Calculated properties

- thermal ALD of HfSi on Si-terminated HfSi(210) (setting with b < c < a) by sequential exposure to HfBr4, SiCl4 and finally H2, doses: 10 Pa for 2 s then 100 Pa for 10 s then 100 Pa for 10 s, with 5 s purges: a mean-field microkinetic model on optB88-vdW//rev-vdW-DF2 (worse than guessing on published processes) (remark: this model missed its lab check; some by-products' volatility is assumed; no growth of HfSi; that may be false, as this functional puts deposition too far uphill) net Hf gain per ALD cycle at a substrate temperature of 100 °C 0.00 atoms/nm², net Si gain per ALD cycle at a substrate temperature of 100 °C 0.00 atoms/nm², net Hf gain per ALD cycle at a substrate temperature of 200 °C 0.00 atoms/nm², net Si gain per ALD cycle at a substrate temperature of 200 °C 0.0091 atoms/nm², net Hf gain per ALD cycle at a substrate temperature of 400 °C 0.00 atoms/nm², net Si gain per ALD cycle at a substrate temperature of 400 °C 0.00 atoms/nm²